Simulation summary

formula; symmetry; functional; total magnetic moment per atom [μ_B/atom]
rhombohedral La₃ScO₆; R3̄, no. 148; HSE06; 0.00
cubic MoSI; F4̄3m, no. 216; r2SCAN; 0.00